r2SCAN run on Eu-Au compound EuAu5 (P6/mmm, no. 191) finished: density = 14.97 g/cm³, ΔE vs. competing phases = 4 meV atom⁻¹, atomisation energy per atom = 3.69 eV/atom, electronic DOS g(E_F) = 0.41 per eV per atom
LDA run on iron aluminum germanide Fe3Al2Ge3 (P-4n2, no. 118) finished: density = 7.24 g/cm³
r2SCAN+U+rVV10 run on manganese iodide MnI2 (I-42d, no. 122) finished: density = 4.39 g/cm³, ΔE vs. competing phases = 59 meV atom⁻¹ [experiment: MnI2 (P-3m1): density 5 g/cm³]
r2SCAN run on MgIr3B (Pm-3m) finished: density = 14.88 g/cm³, atomisation energy per atom = 6.13 eV/atom, electronic DOS g(E_F) = 0.354 per eV per atom
r2SCAN run on sodium indium niobium oxide Na2InNbO2 (P-6m2, no. 187) finished: density = 5.28 g/cm³, atomisation energy per atom = 4.36 eV/atom, electronic DOS g(E_F) = 0.12 per eV per atom
r2SCAN run on rhombohedral AlLaO3 (R-3c, no. 167) finished: density = 6.52 g/cm³, ΔE vs. competing phases = -69 meV atom⁻¹, atomisation energy per atom = 6.82 eV/atom [experiment: density 6.532 g/cm³ (perovskite, from unit-cell volume)]
r2SCAN run on titanium beryllium carbide TiBe2C2 (P-3m1, no. 164) finished: density = 3.67 g/cm³, ΔE vs. competing phases = 15 meV atom⁻¹, electronic DOS g(E_F) = 0.081 per eV per atom
PBE run on K2PtP2 (Cmcm) finished: density = 4.08 g/cm³, atomisation energy per atom = 3.40 eV/atom
r2SCAN run on Sr-Ag compound SrAg2 (P6/mmm, no. 191) finished: density = 6.30 g/cm³, ΔE vs. competing phases = 15 meV atom⁻¹, atomisation energy per atom = 2.78 eV/atom, electronic DOS g(E_F) = 0.37 per eV per atom
r2SCAN run on V3CN (Cmcm) finished: density = 6.28 g/cm³, ΔE vs. competing phases = 43 meV atom⁻¹, atomisation energy per atom = 6.16 eV/atom, electronic DOS g(E_F) = 0.63 per eV per atom
r2SCAN run on CeNb6Ru3 (C2/m) finished: density = 9.51 g/cm³, ΔE vs. competing phases = 80 meV atom⁻¹, atomisation energy per atom = 6.36 eV/atom, electronic DOS g(E_F) = 0.67 per eV per atom
r2SCAN run on BeH2O2 (P31, no. 144) finished: density = 2.01 g/cm³, ΔE vs. competing phases = 29 meV atom⁻¹, atomisation energy per atom = 4.61 eV/atom [experiment: BeH2O2 (P212121): cohesive energy 517.98 kcal/mol (single crystal, atomization enthalpy at 298.15 K); BeH2O2 (behoite (β), P212121): density 1.924 g/cm³ (synthetic)]
r2SCAN run on molybdenum manganese carbide Mo7MnC4 (P1, no. 1) finished: density = 8.74 g/cm³, ΔE vs. competing phases = 17 meV atom⁻¹, atomisation energy per atom = 6.20 eV/atom, electronic DOS g(E_F) = 0.46 per eV per atom
r2SCAN+U+rVV10 run on H2O5V5 (Cm, no. 8) finished: density = 4.74 g/cm³
PBE run on Fe-Ni-Al compound FeNi4Al3 (Im-3m, no. 229) finished: density = 6.46 g/cm³, ΔE vs. competing phases = 39 meV atom⁻¹, atomisation energy per atom = 4.77 eV/atom, electronic DOS g(E_F) = 0.25 per eV per atom
r2SCAN+U run on Mn2O(SO4) (I41/amd) finished: density = 3.73 g/cm³, ΔE vs. competing phases = 57 meV atom⁻¹
r2SCAN run on ZrCoAl5 (P4/mmm) finished: density = 4.24 g/cm³, atomisation energy per atom = 4.55 eV/atom, electronic DOS g(E_F) = 0.285 per eV per atom
r2SCAN+U+rVV10 run on barium iron oxide Ba4FeO5 (Pmmm, no. 47) finished: density = 6.04 g/cm³, ΔE vs. competing phases = 31 meV atom⁻¹
r2SCAN run on lithium manganese fluoride Li2MnF4 (Cmmm, no. 65) finished: density = 3.13 g/cm³, ΔE vs. competing phases = 125 meV atom⁻¹, atomisation energy per atom = 4.34 eV/atom
r2SCAN run on uranium titanium oxide U2TiO6 (P2/c, no. 13) finished: density = 9.07 g/cm³, atomisation energy per atom = 7.17 eV/atom
r2SCAN run on lithium tin telluride LiSn2Te3 (R-3m, no. 166), no spin finished: density = 5.91 g/cm³, atomisation energy per atom = 2.94 eV/atom, electronic DOS g(E_F) = 0.457 per eV per atom
r2SCAN run on tantalum nickel boride Ta2NiB6 (P6mm, no. 183) finished: density = 10.08 g/cm³, atomisation energy per atom = 6.86 eV/atom, electronic DOS g(E_F) = 0.33 per eV per atom
r2SCAN run on yttrium silver sulfide YAgS2 (P212121, no. 19) finished: density = 4.87 g/cm³, atomisation energy per atom = 4.78 eV/atom
r2SCAN run on tantalum tungsten iron boride TaWFeB2 (Cmmm, no. 65) finished: density = 13.55 g/cm³, ΔE vs. competing phases = -11 meV atom⁻¹, atomisation energy per atom = 7.15 eV/atom, electronic DOS g(E_F) = 0.34 per eV per atom